Tricarbonyl(cycloheptatriene)molybdenum adsorbed on a full inhibitor layer of butylphosphonic acid (bound by BuPO3H2 + OH* → PC4H10O3* + H2O; 5.4 per nm²), less one molecule per cell, on amorphous Al2O3 with 7.2 OH per nm² (1.11 nm² cell) was studied in optB88-vdW//r²SCAN+rVV10 (remark: not checked against measurements; one patch of a glass that a learned potential made; the reference layer relaxed to a lower form; the slab has a lower form), where its molecular ΔE_ads (negative for binding) equals -1.00 eV. Within HSE06-D3(BJ)//r²SCAN+rVV10, MoCl5 adsorbed on dried amorphous SiO2, with strained, exposed Si and 1.4 free OH per nm² (1.45 nm² cell) (remark: not checked against measurements; one patch of a glass that a learned potential made; the slab has a lower form) is found to have a molecular ΔE_ads (negative for binding) of -1.08 eV. Pentakis(dimethylamido)tantalum adsorbed on a full inhibitor layer of acetylacetone (enol) (bound by Hacac → C5H7O2* + ½ H2; 2.5 per nm²) on bare Ru(0001) (1.57 nm² cell) was studied in r²SCAN+rVV10 (remark: not checked against measurements), where its molecular ΔE_ads (negative for binding) equals -1.07 eV. Within rev-vdW-DF2//r²SCAN+rVV10, bis(dimethylamino)dimethylsilane adsorbed on Cu2O(100) with 5.6 bridging OH per nm² (a model of copper's native oxide) (1.43 nm² cell) (remark: not checked against measurements) is found to have a molecular ΔE_ads (negative for binding) of -0.87 eV. (cyclopentadienyl)tris(dimethylamido)hafnium adsorbed on a full inhibitor layer of butyltrihydroxysilane (bound by Si(nBu)(OH)3 + NH2* → SiC4H11O3* + NH3; 3.4 per nm²) on a-Si3N4 with 4.3 NH2/nm² and 4.3 NH/nm² (1.16 nm² cell) was studied in HSE06-D3(BJ)//r²SCAN+rVV10 (remark: not checked against measurements; one patch of a glass that a learned potential made; the slab has a lower form), where its molecular ΔE_ads (negative for binding) equals -0.70 eV. Within rev-vdW-DF2//r²SCAN+rVV10, tetrakis(dimethylamido)hafnium adsorbed on a full inhibitor layer of HCOOH (bound by HCOOH → CHO2* + ½ H2; 7.4 per nm²), less one molecule per cell, on clean (110) surface of tungsten (1.48 nm² cell) (remark: not checked against measurements; a better pose may have been missed) is found to have a molecular ΔE_ads (negative for binding) of -0.74 eV. Within RPBE//r²SCAN+rVV10, HCOOH adsorbed on clean (110) surface of molybdenum (1.12 nm² cell) (remark: not checked against measurements) is found to have a molecular ΔE_ads (negative for binding) of -0.66 eV. Within rev-vdW-DF2//r²SCAN+rVV10, pyridine adsorbed on clean (111) surface of copper (0.88 nm² cell) (remark: this method missed its lab check on desorption) is found to have a molecular ΔE_ads (negative for binding) of -0.78 eV.